| crystal | case | method | remark | result |
|---|---|---|---|---|
| the aqueous cleavage of the B-N bond of B(OH)2-NHB(NH2)2 (a cluster model of boron nitride) by water (helped by H3PO4) | 3 further explicit waters, etchant at 1 mol/L, associative path | PBE0-D3(BJ)/SMD//B3LYP-D4 | this method missed its lab check; the change with temperature is unreliable | common logarithm of the transition-state theory (TST) rate per bond per second in 1 molar etchant at 80 °C 5.5; common logarithm of the transition-state theory (TST) rate per bond per second in 1 molar etchant at 160 °C 5.1 |
| the aqueous cleavage of the Si-N bond of Si(NH2)2F-NHSiH3 (a cluster model of silicon nitride) by HF2⁻ | 4 further explicit waters, etchant at 1 mol/L, associative path | ωB97M-V/C-PCM//B3LYP-D4 | this method missed its lab check; the change with temperature is unreliable; probably overstates the barrier, as another protonated group would leave first; another path, with a much lower barrier, may be taken instead; ωB97M-V's Si-N barriers are far below those from measured etch rates | common logarithm of the transition-state theory (TST) rate per bond per second in 1 molar etchant at 80 °C 4.8 |
| wet-etch step in which aqueous F⁻ breaks the Ge-H bond of the germanium model cluster Ge(GeH3)2(OH)-H | 3 extra explicit H2O, [etchant] = 1 M, direct route, no adduct | PBE0-D3(BJ)/SMD//B3LYP-D4 | this method missed its lab check; the change with temperature is unreliable; rough, as its top isn't a saddle; ωB97M-V's barriers for Ge and SiGe are far above those from measured etch rates | common logarithm of the transition-state theory (TST) rate per bond per second in 1 molar etchant at 80 °C -10.3 |
| reaction of the F⁻ anion with Si(OH)F2–OSi(OH)3 (model compound for SiO2) that cleaves the Si–O linkage in water | explicit solvation by 3 further H2O, 1 mol dm⁻³ etchant, by an associative mechanism | LC-ωPBE-D3(BJ)/SMD//B3LYP-D4 | this method missed its lab check; the change with temperature is unreliable | common logarithm of the transition-state theory (TST) rate per bond per second in 1 molar etchant at 80 °C 2.6 |
| reaction of the H2F3⁻ anion with Si(GeH3)(OH)2–GeH3 (model compound for SiGe) that cleaves the Si–Ge linkage in water | explicit solvation by 3 further H2O, 1 mol dm⁻³ etchant, by an associative mechanism | r²SCAN-D4/SMD//B3LYP-D4 | this method missed its lab check; the change with temperature is unreliable; ωB97M-V's barriers for Ge and SiGe are far above those from measured etch rates | common logarithm of the transition-state theory (TST) rate per bond per second in 1 molar etchant at 80 °C 4.8 |
| aqueous oxidation of the Si-C bond of Si(OSiH3)3-CH3 (a cluster model of a low-k organosilicate) by HO2⁻ | 3 additional explicit water molecules, 1 M etchant, stepwise oxidation | LC-ωPBE-D3(BJ)/SMD//B3LYP-D4 | this method missed its lab check; the change with temperature is unreliable | common logarithm of the transition-state theory (TST) rate per bond per second in 1 molar etchant at 80 °C -10.5 |
| aqueous cleavage of the Si-N bond of Si(NH2)3-N(SiH3)2 (a cluster model of silicon nitride) by acetic acid | explicit solvation by 3 further H2O, 1 mol dm⁻³ etchant, by an associative mechanism | r²SCAN-D4/SMD//B3LYP-D4 | this method missed its lab check; the change with temperature is unreliable; probably overstates the barrier, as another protonated group would leave first; ωB97M-V's Si-N barriers are far below those from measured etch rates | common logarithm of the transition-state theory (TST) rate per bond per second in 1 molar etchant at 80 °C -2.5 |
| the aqueous cleavage of the Si-Si bond of SiHF-Si on an edge of a ten-atom cage cut from silicon and capped with H, as on a (100) face (a cluster model of silicon) by OH⁻ | 3 further explicit waters, etchant at 1 mol/L, associative path | ωB97M-V/C-PCM//B3LYP-D4 | this method missed its lab check; the change with temperature is unreliable; rough, as its top isn't a saddle | common logarithm of the transition-state theory (TST) rate per bond per second in 1 molar etchant at 80 °C 5.6 |
| the aqueous cleavage of the Si-O bond of Si(OSi(OH)3)2F-OSi(OH)3 (a cluster model of SiO2) by OH⁻ | 3 further explicit waters, etchant at 1 mol/L, associative path | r²SCAN-D4/SMD//B3LYP-D4 | this method missed its lab check; the change with temperature is unreliable | common logarithm of the transition-state theory (TST) rate per bond per second in 1 molar etchant at 80 °C 4.1 |
| H3O⁺-assisted aqueous reaction of HF with the low-k SiOCH model cluster SiF3-CH3 that breaks the Si–C bond | 1 M pre-complexed etchant, +3 explicit H2O, associative route | DLPNO-CCSD(T)/CBS//B3LYP-D4 plus ωB97M-V/SMD solvation | this method missed its lab check; the change with temperature is unreliable | log10 of the per-bond transition state theory rate in s⁻¹ at 80 °C with 1 M preformed etchant complex -12.0 |
| the aqueous cleavage of the Si-H bond of Si(OH)3-H by OH⁻ | 3 further explicit waters, etchant at 1 mol/L, associative path | PBE0-D3(BJ)/SMD//B3LYP-D4 | this method missed its lab check; the change with temperature is unreliable | common logarithm of the transition-state theory (TST) rate per bond per second in 1 molar etchant at 80 °C 5.0 |
| Si-F hydrolysis of SiH2(SiH3)-F by H2O (halogen-etched Si cluster model, aqueous) | +3 explicit H2O, pure H2O, associative | ωB97M-V/C-PCM//B3LYP-D4 | this method missed its lab check; the change with temperature is unreliable | log₁₀(k_TST/s⁻¹) per bond (pure H₂O, 80 °C) 0.3; log₁₀(k_TST/s⁻¹) per bond (pure H₂O, 160 °C) 1.2 |
| the aqueous oxidation of the Si-Si bond of Si(SiH3)F2-SiH3 (a cluster model of silicon) by ClO⁻ | 3 further explicit waters, etchant at 1 mol/L, multistep oxidation | ωB97M-V/C-PCM//B3LYP-D4 | this method missed its lab check; the change with temperature is unreliable; rough, as its top isn't a saddle | common logarithm of the transition-state theory (TST) rate per bond per second in 1 molar etchant at 80 °C 6.2 |
| the aqueous cleavage of the Si-O bond of Si(OSiH3)3-OSiH3 (a cluster model of SiO2) by acid hydrolysis with H3O⁺ | 3 further explicit waters, etchant at 1 mol/L, associative path | ωB97M-V/C-PCM//B3LYP-D4 | this method missed its lab check; the change with temperature is unreliable; the vibrations don't confirm a saddle; probably too high, as the hydronium must stay beside the bond | common logarithm of the transition-state theory (TST) rate per bond per second in 1 molar etchant at 80 °C -5.2; common logarithm of the transition-state theory (TST) rate per bond per second in 1 molar etchant at 160 °C -3.9 |
| aqueous Si–N bond cleavage in Si(OH)3-NH2 (Si3N4 cluster model) by H2O with the assistance of H2SO4 | 1 M pre-complexed etchant, +3 explicit H2O, associative route | LC-ωPBE-D3(BJ)/SMD//B3LYP-D4 | this method missed its lab check; the change with temperature is unreliable; ωB97M-V's Si-N barriers are far below those from measured etch rates | log10 of the per-bond transition state theory rate in s⁻¹ at 80 °C with 1 M preformed etchant complex 8.0; log10 of the per-bond transition state theory rate in s⁻¹ at 160 °C with 1 M preformed etchant complex 9.1 |
| the aqueous cleavage of the Si-F bond of SiF3-F by H3PO4 | 3 further explicit waters, etchant at 1 mol/L, associative path | PBE0-D3(BJ)/SMD//B3LYP-D4 | this method missed its lab check; the change with temperature is unreliable | common logarithm of the transition-state theory (TST) rate per bond per second in 1 molar etchant at 80 °C 5.0; common logarithm of the transition-state theory (TST) rate per bond per second in 1 molar etchant at 160 °C 4.9 |
| Si-Si oxidation in the Si(SiH3)2(OH)-SiH3 silicon cluster model by HOCl(aq) | 3 extra explicit waters, c(etchant) = 1 mol/L, oxidation in one step | r²SCAN-D4/SMD//B3LYP-D4 | this method missed its lab check; the change with temperature is unreliable | common logarithm of the transition-state theory (TST) rate per bond per second in 1 molar etchant at 80 °C 3.5 |
| nucleophilic cleavage of the Si–Si bond by HO2⁻(aq) (O–O intact) in the silicon model cluster Si(SiH3)(OH)2-SiH3 | explicit solvation by 3 further H2O, 1 mol dm⁻³ etchant, by an associative mechanism | PBE0-D3(BJ)/SMD//B3LYP-D4 | this method missed its lab check; the change with temperature is unreliable | common logarithm of the transition-state theory (TST) rate per bond per second in 1 molar etchant at 80 °C 7.0 |
| the aqueous cleavage of the B-F bond of [BF3-F]⁻ by OH⁻ | 3 further explicit waters, etchant at 1 mol/L, direct path with no adduct | DLPNO-CCSD(T)/CBS//B3LYP-D4 plus ωB97M-V/SMD solvation | this method missed its lab check; the change with temperature is unreliable; continuum solvation is poor at so high a charge | common logarithm of the transition-state theory (TST) rate per bond per second in 1 molar etchant at 80 °C -17.8 |
| the aqueous cleavage of the Ti-N bond of Ti(OH)3-NH2 (a cluster model of the oxidised surface of a nitride of Ti) by HF2⁻ | 3 further explicit waters, etchant at 1 mol/L, a path on which the metal first binds the new group | PBE0-D3(BJ)/SMD//B3LYP-D4 | this method missed its lab check; the change with temperature is unreliable; the metal has fewer neighbors than in many solids, so may react far more easily than its film; the metal may hold too few waters; ωB97M-V's barriers on metals are below measured ones | common logarithm of the transition-state theory (TST) rate per bond per second in 1 molar etchant at 80 °C 8.8 |
| aqueous cleavage of the Ti-N bond of Ti(NH2)3-NHTi(NH2)3 (a cluster model of a nitrogen-rich nitride of Ti) by HF | 3 additional explicit water molecules, 1 M etchant, pathway in which the metal first binds the incoming group | ωB97M-V/C-PCM//B3LYP-D4 | this method missed its lab check; the change with temperature is unreliable; the metal has fewer neighbors than in many solids, so may react far more easily than its film; the metal may hold too few waters; ωB97M-V's barriers on metals are below measured ones; forms with a further bridge, which can be much lower, were left out | common logarithm of the transition-state theory (TST) rate per bond per second in 1 molar etchant at 80 °C 8.5 |
| the aqueous cleavage of the Si-N bond of Si(OPO(OH)2)(OH)2-NHSiH3 (a cluster model of nitride in phosphoric acid) by HF2⁻ | 3 further explicit waters, etchant at 1 mol/L, associative path | r²SCAN-D4/SMD//B3LYP-D4 | this method missed its lab check; the change with temperature is unreliable; ωB97M-V's Si-N barriers are far below those from measured etch rates | common logarithm of the transition-state theory (TST) rate per bond per second in 1 molar etchant at 80 °C 8.7 |
| acid hydrolysis of the Ga–P bond in the GaP cluster model Ga(OH)2(H2O)-PH2 by aqueous H3O⁺ | 1 M etchant, +4 explicit H2O, hydrolytic cleavage | PBE0-D3(BJ)/SMD//B3LYP-D4 | this method missed its lab check; the change with temperature is unreliable; the metal has fewer neighbors than in many solids, so may react far more easily than its film; the metal may hold too few waters; ωB97M-V's barriers on metals are below measured ones | common logarithm of the transition-state theory (TST) rate per bond per second in 1 molar etchant at 80 °C 4.3; common logarithm of the transition-state theory (TST) rate per bond per second in 1 molar etchant at 160 °C 5.9 |
| the aqueous cleavage of the In-O bond of In(OH)F(H2O)-OIn(OH)2(H2O) (a cluster model of In2O3) by acid hydrolysis with H3O⁺ | 3 further explicit waters, etchant at 1 mol/L, hydrolysis | PBE0-D3(BJ)/SMD//B3LYP-D4 | this method missed its lab check; the change with temperature is unreliable; the metal has fewer neighbors than in many solids, so may react far more easily than its film; the metal may hold too few waters; ωB97M-V's barriers on metals are below measured ones; forms with a further bridge, which can be much lower, were left out | common logarithm of the transition-state theory (TST) rate per bond per second in 1 molar etchant at 80 °C 5.5; common logarithm of the transition-state theory (TST) rate per bond per second in 1 molar etchant at 160 °C 6.6 |